formula	symmetry	case	theory	remark	ΔEf [eV]
YbMgGe	Pnma	neutral H interstitial, 24-atom cell, from the pure elements	MS-PBEl	doubtful: it includes the strain energy of another functional's geometry	0.2